DFT results

Calculations on a surface Ru atom (bonded to 9 Ru, and to C of the adsorbate; 1.1 Å below the adsorbate-free surface's top heavy atom) beside intact adsorbed CF on 0.25 ML O(hcp)/Ru(0001)-(2×2) (coverage 0.99 per nm²) with r2SCAN+rVV10 (remark: at best metastable, as a reacted form is lower) yield a minimum bond distance r_min(Ru–Ru) of 2.61 Å, a maximum Ru–Ru bond length of 2.75 Å and a d(Ru–C_ads) of 2.00 Å.